Simulation summary

intermetallic MnPt6In [P4/mmm, No. 123] / DFT-r2SCAN / magnitude of ms(Mn) with SOC: 4.06 Bohr magnetons / total spin magnetic moment with spin-orbit coupling: 4.53 μB per formula unit
Hf2TaIr [P4/mmm] / DFT-r2SCAN / nearest-neighbour Hf–Ir distance: 2.83 Å / nearest-neighbour Hf–Ta distance: 2.96 Å
AuTi4N2S [P-6m2, No. 187] / DFT-r2SCAN (remark: metallic, and in good metals electrons carry most of the heat) / K/G: 2.07 / compressional wave velocity: 6.54 km/s / transverse sound velocity: 3.55 km/s / Debye sound velocity vD: 3.96 km/s / Debye temperature (ΘD): 504 K / minimal lattice thermal conductivity (k_min): 1.4 W/mK
intermetallic ScHf2Co2 [P4/mbm, No. 127] / DFT-r2SCAN (remark: metallic, and in good metals electrons carry most of the heat) / K/G: 4.70 / compressional wave velocity: 3.91 km/s / transverse sound velocity: 1.59 km/s / Debye sound velocity vD: 1.80 km/s / Debye temperature (ΘD): 208 K / minimal lattice thermal conductivity (k_min): 0.59 W/mK
C12H22Co5O14 [P-1, No. 2] / r2SCAN+rVV10 / VBM offset between the two spin channels: 0.09 eV / opposite-spin conduction band edge above the CBM: 0.01 eV
intermetallic Cs2K2HgBi2 [R-3m, No. 166] / r2SCAN shifted to the HSE06 gap + spin-orbit coupling / refractive index n (λ → ∞): 2.60 / ε∞: 6.76 / index of refraction n for 589 nm light: 3.25 / birefringence in the long-wavelength limit: 0.808 / birefringence Δn at 589 nm: 1.690 / direct absorption onset at α = 1 μm⁻¹: 1.22 eV
AgInMo2O8 [P-3m1] / DFT-r2SCAN / E_f: -1.8 eV/atom
silver zirconium sulfide (AgZr2S4) [Fd-3m, No. 227] / DFT-r2SCAN / S-site field-gradient asymmetry parameter: 0.00 / abs(CQ) for S: 3.93 MHz / max. NQR freq. (S): 1.97 MHz
BaAsF [C2/m] / r2SCAN+rVV10 / E_f: -2.5 eV/atom
intermetallic FeNi8 [I4/mmm, No. 139] / DFT-r2SCAN / Fe local moment: 3.11 Bohr magnetons
PbMnCl6 [R-3m] / r2SCAN+U+rVV10 / energy offset ΔE to the next same-spin valence band: 0.05 eV
intermetallic Sr2AgZn2 [C2/m, No. 12] / DFT-r2SCAN / interband contribution to ε2 at 0.5 eV: 100 / interband contribution to ε2 at 0.75 eV: 51 / interband contribution to ε2 at 1 eV: 32 / interband contribution to ε2 at 1.25 eV: 22 / interband contribution to ε2 at 1.5 eV: 14 / interband contribution to ε2 at 2 eV: 8.9